Calculated properties

Task: estimate the GGA-PBEsol result for monoclinic CoP2 (No. 14).
Answer: E_form -0.68 eV atom⁻¹